First-principles data

a-HfO2 with an OH site density of 6.7 sites/nm², reaction [C3H4F3S]* + HfCl4 → Cl* + [C3H4F3S]HfCl3 at a full inhibitor layer of CF3C2H4SH (bound by CF3C2H4SH + OH* → C3H4SF3* + H2O; 3.3 per nm²), less one molecule per cell,, 1.19 nm² cell | optB88-vdW//r2SCAN+rVV10 (remark: not checked against measurements; in the adsorbed product the ligand only bridges to the surface; one patch of a glass that a learned potential made) | reaction energy to the adsorbed products, relative to the separated reactants: -0.65 eV
Ru (10-10), bare, reaction Ru(EtCp)2 → C14H17Ru* + H* (by C-H scission; Ru(EtCp)2 = bis(ethylcyclopentadienyl)ruthenium) at a full inhibitor layer of (dimethylamino)trimethylsilane (bound by SiMe3(NMe2) → SiC5H14N* + ½ H2; 2.2 per nm²), less one molecule per cell,, 0.92 nm² cell, gas at 10 Pa | transition-state theory on r2SCAN+rVV10 (remark: not checked against measurements; r2SCAN+rVV10's magnetism here may be an artefact; with estimated vibrations) | log10 of the reverse rate constant in s⁻¹ at 250 °C: 2.4 | lg of the reactive collision probability at the surface at 250 °C: 0.0